## gold dialuminide (Fm-3m, No. 225), fluorite, sheared on the (001) plane in the [110] direction, all other stresses relaxed to zero
DFT-r2SCAN results
shear modulus (at small strain): 54 GPa

## water molecule added to amorphous gallium–zinc oxide (Ga:Zn = 1:2), either intact or as two hydroxyl groups, at a site beside a void where it rests at charge 0 as two hydroxyls, with O bonded to Ga at 1.98 Å, Zn at 2.06 Å, Zn at 2.11 Å, and O bonded to Zn at 2.03 Å, Zn at 2.08 Å, Zn at 2.09 Å
HSE06 (relaxed in HSE06) results
remark: a learned potential made the glass; not checked against measurements, and a related check on crystals missed; one site in one model
energy as two hydroxyls less that as the whole molecule: -0.51 eV

## gas-phase dissociative ionization e⁻ + Sn(OH)(Me-amd) → Sn(Me-amd) + OH⁺ + 2 e⁻, Me-amd: N,N'-dimethylacetamidinato
CCSD(T)//ωB97X-D3(BJ) results
remark: not checked against measurements
thermochemical threshold energy at 0 K: 16.90 eV

## α-cristobalite SiO2(101) surface with 4.9 single silanol groups per nm², band of the skeletal bend at C bonded to Mo and O (mixed with the skeletal bend at Mo bonded to five C and O; torsion of OH bonded to Si; the 4th highest in wavenumber of 4 such; one mode per cell) at the reacting site after the step Mo(CO)6 → Mo(CO)5* + CO, supercell cross-section 1.6 nm²
r²SCAN+rVV10 results
remark: the product may have lower forms; less sure, as it couples to atoms that were held
share of the named motion in the band: 56 %

## Si (Fd-3m) with Be on 1.56% of the Si sites (7.7×10²⁰ cm⁻³), periodic array of neutral dopants, at the undoped r2SCAN lattice, no spin-orbit coupling
TASK on r²SCAN geometries results
remark: not checked against measurements
dopant scattering potential for holes (rms matrix element times cell volume, between states 0.58 Å⁻¹ apart and 0.29 eV from the band edge): 110 eV Å³

## elementary step Co(CO)4* → Co(CO)3* + CO* over the Si termination of CoSi2(111) in the presence of preadsorbed cobalt (5.4 atoms/nm²), cell cross-section 1.12 nm^2
harmonic transition-state theory on r²SCAN+rVV10//rev-vdW-DF2 results
remark: the same calculation in rev-vdW-DF2 missed its lab check on clean surfaces' barriers; may include the slab's own magnetism; the program warned about an electronic state; no saddle, as the path falls straight to the products; may be too fast, as any rise to the separated fragments isn't counted
log10 of the reaction probability per collision from the gas (300 °C): 0.0

## V_O + 2H defect close to the Si4O5N2/Si(001) interface, a-Si4O5N2 side of interface 1, d = 4.7 Å
DFT-HSE06 results
remark: one site in one model; its depth differs with its charge; not checked against measurements
passivation reaction energy (negative if exothermic) exchanging atoms with H2 molecules (Fermi level at mid-gap of Si): -2.67 eV

## hafnium zirconate (Pc, No. 7), Sr-for-Hf substitution complexed with a W-for-Hf substitution (SrHf–WHf), polar orthorhombic phase, Hf and Zr in alternate (001) planes, charge +1, spin 1/2, about C1 symmetry, nucleus: W with 7 O at 1.77 to 2.30 Å, part of the defect, 3.77 Å from the atom with the most spin
DFT-HSE06 results
remark: this charge is never the stable one
net spin on the atom (in its Voronoi cell): -0.001 electrons

## amorphous In-Ga-Zn-O (In:Ga:Zn = 1:2:1), O atom (bonded to 1 In, 1 Ga and 1 Zn at 1.82 to 2.04 Å), quenched structure 6, no defects
DFT-r2SCAN results
remark: such values missed their lab check; a learned potential made the glass
quadrupole coupling C_Q of ¹⁷O: 5.60 MHz
field-gradient asymmetry η: 0.38

## SrO-terminated tetragonal SrTiO3 (001), originally clean, after adsorbing 7.4 HBr per square nanometre, removal of one surface atom as SrBr2(g), 1.21 nm^2 surface supercell
r²SCAN+rVV10 results
remark: not checked against measurements; a rebuilt layer, which a real surface needn't reach; an upper bound
removal energy (at the easiest site found, with any ligands taken from the surface): 3.53 eV

## a-InGaZnO4 terminated by OH at an areal density of 6.9 nm⁻², band of the antisymmetric C-H stretch of CH3 bonded to Si (6 modes per cell) at the reacting site after the step O-H* + SiMe3(NMe2) → O-SiMe3* + HNMe2, supercell cross-section 1.2 nm²
r²SCAN+rVV10 results
remark: such values missed their lab check in r2SCAN+rVV10; one small patch, and a learned potential made the glass; the product may have lower forms
harmonic wavenumber (intensity-weighted mean): 3089 cm-1
anharmonic wavenumber (Morse estimate): 2962 cm-1
harmonic wavenumber with D in place of H: 2285 cm-1

## intermediate along the protonolysis pathway Pt(CH3O)F5(g) + CH3OH(g) → Pt(CH3O)2F4(g) + HF(g), triplet, whose only reacting bonds are the old Pt-F and the new H-F
PW6B95-D3(BJ)//ωB97X-D3(BJ) results
remark: not checked against measurements; a species has a lower, rearranged form; strong spin-orbit coupling is left out
enthalpy at 298 K relative to the separated reactants: -31.8 kJ/mol

## SiO2 on strained Si0.75Ge0.25(110), lattice-matched in-plane to Si, Si dangling bond (backed by three Si, a centre of the Pb family) near the interface, 0.9 Å into the Si0.75Ge0.25 from interface 1, total charge -1, reaction: Si-H + H in a bond of the channel → bare Si + H2
HISS results
remark: one path at one site in one model; the bonds that change differ from those named; the same calculation in HSE06 missed its lab check
energy of the initial state relative to the neutral dangling bond alone, H2 in the gas and an electron at the conduction edge of Si0.75Ge0.25: -0.02 eV
energy of the transition state relative to the neutral dangling bond alone, H2 in the gas and an electron at the conduction edge of Si0.75Ge0.25: 0.88 eV
energy of the final state relative to the neutral dangling bond alone, H2 in the gas and an electron at the conduction edge of Si0.75Ge0.25: -0.15 eV

## platinum dialuminide (Fm-3m, No. 225), Ir-for-Al substitution (IrAl)
DFT-r2SCAN results
Bader charge of Ir: -0.66 e
magnetic moment of Ir: 0 μB
relaxation volume: -0.8 Å³
shortest Ir-Pt distance: 2.60 Å
shortest Ir-Al distance: 2.90 Å

## h-BN (P63/mmc), N on B's site next to a vacancy of B, at the measured lattice, charge -2, spin 1/2, about C1 symmetry, nucleus: B with 3 N at 1.42 to 1.52 Å, 2.55 Å from the atom with the most spin
PBEsol on HSE06 geometries results
isotropic ¹¹B hyperfine coupling a: 2.47 MHz
axial ¹¹B hyperfine coupling b (A∥ = a + 2b): -1.33 MHz
quadrupole coupling eQVzz/h of ¹¹B: 3.43 MHz
net spin on the atom (in its Voronoi cell): 0.030 electrons

## amorphous Si44O66 (SiOₓ, x = 1.5), reaction Si-O + HCl → Si-Cl + H-O of one molecule with one Si-O bond, attack on Si bonded to 3 O and 1 Si, at one 1.66 Å bond chosen for a low-energy TS, the leaving O linking 2 Si at 121°
r²SCAN+rVV10 results
remark: the glass is a bond-switching model
zero-point correction to the energy of the molecule beside the bond before it reacts (relative to the free gas and the empty glass): 0.06 eV
zero-point correction to the reaction energy (from the free gas and the empty glass): 0.14 eV

## perovskite BaTiO3 supercell of 8 formula units with 1 Ti replaced by Ga and 1 H added interstitially, most stable configuration found, fully relaxed, P1 symmetry, pseudocubic a ≤ b ≤ c, clamped single-domain values at 0 K
DFT (LDA) results
remark: the same calculation in r2SCAN+rVV10 missed its lab check; the cell is polar, so this may be a frozen ferroelectric's response
lowest principal static permittivity: 41.8
middle principal static permittivity: 72.1
highest principal static permittivity: 199

## (0001) face of β-Si3N4 bearing 6.0 NH2 and 6.0 NH per 100 Å², reaction N-H* + TiBr4 → N-TiBr3* + HBr (first ligand exchange), slab area 1.50 nm² per cell
transition-state theory on r²SCAN+rVV10 results
remark: this method missed its lab check on barriers; a lower path may exist
log10 of the rate of crossing the barrier in s⁻¹ (from the gas at 1 Torr, per free site, 100 °C): -0.2
log10 of the rate of crossing the barrier in s⁻¹ (from the gas at 1 Torr, per free site, 200 °C): -0.2
log10 of the rate of crossing the barrier in s⁻¹ (from the gas at 1 Torr, per free site, 300 °C): -0.2
log10 of the rate of crossing the barrier in s⁻¹ (from the gas at 1 Torr, per free site, 400 °C): -0.2
log10 of the rate constant of crossing the barrier in s⁻¹ (from an intermediate, 100 °C): 0.7
log10 of the rate constant of crossing the barrier in s⁻¹ (from an intermediate, 200 °C): 3.2

## surface reaction (CH3)3CNH2* → CH3C(CH2)(CH3)NH2* + H* on the (0001) face of ruthenium at an initial methylcyclopentadienyl (MeCp) coverage of 1.9 nm⁻², cell cross-section 1.59 nm^2
rev-vdW-DF2 results
C-H distance in the transition state (breaking bond): 1.53 Å
magnitude of the transition state's imaginary frequency (rigid slab): 1021 cm-1
net Bader charge on the adsorbate in the transition state: -0.12 e
zero-point correction to the forward barrier: -0.17 eV

## amorphous In-Ga-Zn oxide (In:Ga:Zn = 10:1:1), O atom (bonded to 4 In at 2.12 to 2.27 Å) (the lower in coupling of 2 such), defect-free, quenched sample 7
HSE06 on r²SCAN geometries results
remark: such values missed their lab check; a learned potential made the glass
quadrupole coupling C_Q of ¹⁷O: -2.92 MHz

## iridium (Fm-3m, No. 225), freestanding 3.11-nm-thick (111)-oriented thin film, slab of 14 atomic layers, ordered N adlayer (7.8 atoms/nm²) on the top surface, 300 K, transport along [1-21]
PBEsol + non-self-consistent spin-orbit coupling on rescaled r²SCAN geometries results
remark: not checked against measurements
ballistic conductance per width: 56.6 G₀/nm
ballistic conductance per cross-sectional area: 1.41 ×10¹⁵ S/m²
ratio to the bulk's ballistic conductance per area: 0.737
ratio to the bulk's conductivity (at the same constant relaxation time): 0.570
ratio to the clean film's ballistic conductance (along the same crystal direction): 0.864

## C2H4 on Rh(100)
detailed balance with unit sticking on RPBE//rev-vdW-DF2 results
remark: the same calculation in rev-vdW-DF2 missed its lab check on binding energies
log10 of the desorption rate constant in s⁻¹ (200 °C): 9.5
log10 of the desorption rate constant in s⁻¹ (300 °C): 10.6
log10 of the desorption rate constant in s⁻¹ (400 °C): 11.4

## aluminium nitride (P6_3mc, No. 186), N-site C at an a+c mixed threading dislocation (TMD), b = 1/3⟨11-23⟩, line direction [0001], slip plane (1-100), lowest-energy core found, one defect every 10.0 Å along the line
DFT-r2SCAN results
distance from C to its nearest atom (at the core, charge -1): 1.95 Å
Löwdin charge of C (at the core, charge -1): -1.11 e
distance of its best site from the core's centre (charge -1): 2.2 Å
excess Voronoi volume of its best site in the clean core (charge -1): -2.6 %

## Al substituting for Si at the coincidence interface of C54 TiSi2(001) with Ta-terminated WC-type TaN(0001), substituting on the most compressed Si site, one solute atom per 1.38 nm², matched at 7:19 surface cells, rotated by 4.2°, TaN strained by -1.2% and -1.8%, with a the shortest axis and c the longest
DFT-r2SCAN results
remark: not checked against measurements; an idealized interface, with no sites tried inside the TaN; the host has moments that may be an artifact
segregation energy from a substitutional site in bulk TiSi2 (negative if bound): 0.07 eV